Ir dissolved in NbSi<sub>2</sub> (P6<sub>2</sub>22) (chemical potentials bounded by the elemental phases or spontaneous vacancy formation, competing compounds not considered) was studied in PBEsol on r²SCAN geometries (remark: the same calculation in r2SCAN missed its lab check), where its activation energy for Si-vacancy-mediated diffusion at equilibrium under Nb-rich conditions, referenced to the most stable site equals 2.22 eV and its activation energy for Si-vacancy-mediated diffusion at equilibrium under Si-rich conditions, referenced to the most stable site equals 5.53 eV. Within RPBE on r²SCAN geometries, Ga dissolved in TiSi<sub>2</sub> (Cmcm) (chemical potentials bounded by the elemental phases or spontaneous vacancy formation, competing compounds not considered) (remark: the same calculation in r2SCAN missed its lab check) is found to have an activation energy for Si-vacancy-mediated diffusion at equilibrium under Ti-rich conditions, referenced to the most stable site of 0.76 eV and an activation energy for Si-vacancy-mediated diffusion at equilibrium under Si-rich conditions, referenced to the most stable site of 1.45 eV.